First-principles data

We ran DFT-PBEsol on W_Pd in pyrite-type palladium diselenide (1 out of 8) and found that its N(E) within ~0.4 eV of E_F is 0.571 states/eV per atom.
We ran DFT-HSE06 on a (110) film of Sr2Au2Bi (about 14 Å thick (on the ordered crystal's own axes), with La for the outermost Sr) and found that its computed E_g is 0.00 eV.
We ran PBEsol0 on RbKSr2Bi2 (space group P4mm) and found that its computed E_g is 1.68 eV.
When a (11-20) slab of trigonal As3GaIn3P (space group P3m1) (t_film = 10.5 Å) is calculated with DFT-HSE06, the electron affinity χ is 3.84 eV.